First-principles data

(2×1)-reconstructed Si(100) surface with each dimer atom capped by a single H, etch step H2O2(g) → OH (on the site's neighbour Si) + OH (on the site's own Si), with the surface's Si-Si parted (the first reaction of H2O2 near the Si-O back bond of (*O)2(*SiH)SiH; O inserted in two of its back bonds), A_cell = 1.18 nm² by transition-state theory on r²SCAN+rVV10 (remark: this method missed its lab check on barriers; another bond may react more easily) → log₁₀ of the barrier-crossing rate (s⁻¹ per free site) from the gas phase at 25 °C and 1 Torr -0.4, log₁₀ of the barrier-crossing rate (s⁻¹ per free site) from the gas phase at 250 °C and 1 Torr 0.8, log₁₀ of the barrier-crossing rate (s⁻¹ per free site) from the gas phase at 600 °C and 1 Torr 1.6, log10(k/s⁻¹) for barrier crossing from the adsorbed state at 25 °C 5.2, log10(k/s⁻¹) for barrier crossing from the adsorbed state at 250 °C 8.3, log10(k/s⁻¹) for barrier crossing from the adsorbed state at 600 °C 10.0
amorphous SiO2 with an OH coverage of 4.1 nm⁻², etch step (*O)3Si(OH) + H2O(g) → (*O)2Si(OH)2 + *OH (H2O breaking the Si-O back bond), at one SiO₄ unit with initial-state Si–O distances of 1.59, 1.61, 1.64 and 1.65 Å, lateral cell area 1.45 nm² by transition-state theory on r²SCAN+rVV10 (remark: this method missed its lab check on barriers; a higher saddle may lie on the way; one patch of a glass that a learned potential made; one site of one small amorphous model; the surface is metastable, as it has a lower form) → log10 r (r in s⁻¹ per free site) from the gas phase at 1 Torr, 250 °C -7.0, log10 r (r in s⁻¹ per free site) from the gas phase at 1 Torr, 600 °C -3.5, log10(k/s⁻¹) from the adsorbed state at 25 °C -14.0, log10(k/s⁻¹) from the adsorbed state at 250 °C -2.6, log10(k/s⁻¹) from the adsorbed state at 600 °C 3.4
otherwise hydrogen-covered silicon (001)-(2×1) surface, reaction Si2H6(g) → SiH3* + SiH3* (dissociative adsorption; SiH3 goes to the Ge atom and SiH3 to the Si atom) at neighbouring atoms of two dimers in one row (bare Si and bare Ge), in-plane supercell area 2.36 nm² by transition-state theory on HSE06-D3(BJ)//r²SCAN+rVV10 (remark: r2SCAN+rVV10 missed its lab check on barriers) → log10 r (r in s⁻¹ per free site), from the gas phase at 1 Torr and 400 °C 3.3, log10 r (r in s⁻¹ per free site), from the gas phase at 1 Torr and 600 °C 3.0, log10 r (r in s⁻¹ per free site), from the gas phase at 1 Torr and 800 °C 2.8, log10 r (r in s⁻¹ per free site), from the gas phase at 1 Torr and 1000 °C 2.7, log10(k/s⁻¹) from the adsorbed state at 400 °C 9.2, log10(k/s⁻¹) from the adsorbed state at 600 °C 9.9